Calculated properties

Task: estimate the transition-state theory on HSE06-D3(BJ)//r2SCAN+rVV10 result for Mo(CO)6 adsorbed on non-crystalline HfO2 with 6.7 surface OH groups per square nanometer (1.19 nm² surface unit cell) (remark: not checked against measurements; one patch of a glass that a learned potential made).
Answer: Arrhenius activation energy of molecular desorption (250 °C) 0.86 eV, log10 of the rate constant of molecular desorption in s⁻¹ (150 °C) 6.6, log10 of the rate constant of molecular desorption in s⁻¹ (250 °C) 8.6, log10 of the rate constant of molecular desorption in s⁻¹ (350 °C) 9.9 and log10 of the rate constant of molecular desorption in s⁻¹ (450 °C) 10.8